According to SevenNet-l3i5 (machine-learned potential), the rhombohedral FePd(101̄0) surface [No. 166] (5.5 Å film) has a γ_surf of 1.45 J/m2.

At the PET-MAD-S 1.6 (machine-learned potential) level, the (100) surface of Mg4ZnS5 [C2/m] (5.3 Å film) shows a γ_surf of 1.17 J/m2.

According to PBE+D3(BJ), the zinc-blende BP(1 1 0) surface [No. 216] (8.0 Å film) (remark: doubtful: it includes the strain energy of another functional's geometry) has a γ_surf of 2.46 J/m2.

At the CHGNet 0.3.0 (machine-learned potential) level, the rhombohedral CSc₂Se(112̄0) surface [No. 166] (3.5 Å film) shows a γ_surf of 1.13 J/m2.

According to GGA-PBEsol, the (100) surface of ZrTiSi2 [Pmn21] (5.6 Å film) (remark: doubtful: it includes the strain energy of another functional's geometry) has a γ_surf of 2.06 J/m2.

According to LAK, the rutile-type O₂Si(0 0 1) surface (9.4 Å film) (remark: doubtful: it includes the strain energy of another functional's geometry) has a γ_surf of 2.86 J/m2. Measurements on O2Si (phase not stated) find a mean surface energy of 0.2577 J/m² (powder, filler surface in air, sum of dispersion and polar components, gravimetric wetting measurement).

At the r²SCAN level, the orthorhombic GeSiV(1 1 0) surface [No. 22] (8.2 Å film) (remark: doubtful: it includes the strain energy of another functional's geometry) shows a γ_surf of 2.05 J/m2.

At the rev-vdW-DF2 level, the cubic F₂Sr(1 1 1) surface [No. 225] (16.9 Å film) (remark: doubtful: it includes the strain energy of another functional's geometry) shows a γ_surf of 0.48 J/m2. Experiment gives it a surface energy of 0.43 J/m² (single crystal, (111) face, cleavage).

At the SevenNet-l3i5 (machine-learned potential) level, the tetragonal Al₃Zr(1 0 0) surface (10.0 Å film) shows a γ_surf of 1.48 J/m2.

At the LDA level, the tetragonal CaNi₂Si₂(1 0 0) surface [No. 139] (4.0 Å film) (remark: doubtful: it includes the strain energy of another functional's geometry) shows a γ_surf of 1.62 J/m2.

At the GGA-PBE level, the trigonal Ni₂Pd(101̄0) surface [No. 164] (11.4 Å film) (remark: doubtful) shows a γ_surf of 1.70 J/m2.

According to LDA, the marcasite CrSb₂(0 1 0) surface (13.5 Å film) (remark: doubtful: it includes the strain energy of another functional's geometry) has a γ_surf of 1.22 J/m2.

According to LDA, the trigonal ordered GaP₀.₅As₀.₅(112̄0) surface [No. 156] (5.9 Å film) has a γ_surf of 0.83 J/m2.

According to WC, the rhombohedral BiLuSbSc(112̄0) surface [No. 160] (4.3 Å film) has a γ_surf of 0.98 J/m2.

According to PET-OMat-S (machine-learned potential), the tetragonal CN₂Ti₂Zr(1 1 0) surface [No. 107] (8.7 Å film) has a γ_surf of 1.14 J/m2.

At the GGA-PBEsol level, the tetragonal N₃Sc₂Y(1 1 0) surface [No. 139] (9.3 Å film) shows a γ_surf of 1.09 J/m2.

At the GGA-PBEsol level, the orthorhombic Ge₂HfPt(1 0 0) surface [No. 31] (5.7 Å film) shows a γ_surf of 1.53 J/m2.

At the PBE+D3(BJ) level, the orthorhombic Mg₂O₃Zn(0 0 1) surface [No. 71] (4.5 Å film) (remark: doubtful: it includes the strain energy of another functional's geometry) shows a γ_surf of 2.62 J/m2.

According to PET-OMat-S (machine-learned potential), the CdTe(1 1 0) surface (7.0 Å film) has a γ_surf of 0.21 J/m2.

At the PBE+D3 level, the (11-20) surface of KHgAs [P63/mmc] (4.5 Å film) (remark: doubtful: it includes the strain energy of another functional's geometry) shows a γ_surf of 0.47 J/m2.

According to LDA, the tetragonal BaBiSr(1 0 0) surface [No. 139] (5.1 Å film) (remark: doubtful: it includes the strain energy of another functional's geometry) has a γ_surf of 0.59 J/m2.

According to LDA, the tetragonal GeNiPtSi(1 1 0) surface [No. 99] (9.5 Å film) (remark: doubtful: it includes the strain energy of another functional's geometry) has a γ_surf of 1.01 J/m2.

According to GGA-PBEsol, the fluorite-type Al₂Cu(1 1 0) surface [No. 225] (8.2 Å film) (remark: doubtful: it includes the strain energy of another functional's geometry) has a γ_surf of 1.48 J/m2.

At the GGA-PBEsol level, the orthorhombic ordered InSe₀.₅S₀.₅(1 0 0) surface [No. 31] (8.1 Å film) shows a γ_surf of 0.26 J/m2.

At the GGA-PBEsol level, the monoclinic CN₃Ti₄(0 1 0) surface [No. 12] (7.5 Å film) shows a γ_surf of 3.24 J/m2.

At the PW91 level, the Rh(1 1 1) surface (6.5 Å film) shows a γ_surf of 1.96 J/m2.

At the PET-OMAD-S (machine-learned potential) level, the trigonal CNb₂(101̄0) surface [No. 164] (21.7 Å film) shows a γ_surf of 2.93 J/m2.

At the PET-OMAD-S (machine-learned potential) level, the tetragonal Cd(0 0 1) surface [No. 139] (4.3 Å film) shows a γ_surf of 0.78 J/m2. In experiments on Cd (phase not stated), the mean surface energy is 0.67 J/m² (573 K).

At the PET-OMat-S (machine-learned potential) level, the hcp Hf(112̄0) surface (4.8 Å film) shows a γ_surf of 1.73 J/m2.

At the r²SCAN level, the monoclinic AlO₄Ta(0 0 1) surface [No. 13] (4.9 Å film) shows a γ_surf of 1.53 J/m2.

At the PBE+D3(BJ) level, the zinc-blende CdO(1 1 0) surface (7.3 Å film) (remark: doubtful: it includes the strain energy of another functional's geometry) shows a γ_surf of 0.92 J/m2. When CdO (Fm-3m) is measured, the mean surface energy is 0.5 J/m² (rough surface enthalpy from heat of dissolution of powder, heat of solution calorimetry).

At the r²SCAN level, the (110) surface of AuCuAl4 [Cmme] (11.0 Å film) (remark: doubtful: it includes the strain energy of another functional's geometry) shows a γ_surf of 0.92 J/m2.